We ran rVV10 on orthorhombic ScNbSe<sub>2</sub>Te<sub>2</sub> (Pmn2<sub>1</sub>) (remark: doubtful: it includes the strain energy of another functional's geometry) and found that its formation energy from the elements is -0.79 eV atom⁻¹.
When a sheet of In2Sb2S3Te3 (Cm) (1 layer) is calculated with PBE+D3(BJ), the formation energy from the elements is -0.28 eV atom⁻¹.
When monoclinic CsRbH<sub>4</sub>P<sub>2</sub>O<sub>8</sub> (Pm) is calculated with r2SCAN+D4, the formation energy from the elements is -1.97 eV atom⁻¹.
We ran r²SCAN on tetragonal Fe<sub>2</sub>Co<sub>3</sub>Cu<sub>3</sub> (P4mm) (remark: doubtful: it includes the strain energy of another functional's geometry) and found that its formation energy from the elements is 0.08 eV atom⁻¹.